Simulation summary

formula, system, functional, remark, result
α-cristobalite SiO2(101) with 4.9 single silanols per nm², "band of the Si-O stretch of O bonded to Hf and Si (mixed with the Hf-O stretch of O bonded to Hf and Si; one mode per cell) at the reacting site before the step O-HfCl3* + H2O → O-HfCl2(OH)* + HCl (earlier: HfCl4 binds at O-H and loses Cl as HCl), 1.6 nm² cell", r2SCAN+rVV10, such values missed their lab check in r2SCAN+rVV10, band position (harmonic approximation) 1029 cm-1; harmonic wavenumber ν̃ of the deuterated analogue (D instead of H) 1031 cm-1
diamond cubic Si, "C_i–F_i pair, charge -1, Cs symmetry, local vibrational mode: the 3rd highest of 3 found about its light atoms, mainly a stretch of Si-F", r²SCAN, further local modes may be missing, "harmonic wavenumber ν̃ 702 cm-1; ω_harm (64-site cell, 1 k-point) 701 cm-1; harmonic LVM frequency ω with one ³⁰Si instead of ²⁸Si at a distance of 1.66 Å from the defect F atom 693 cm-1"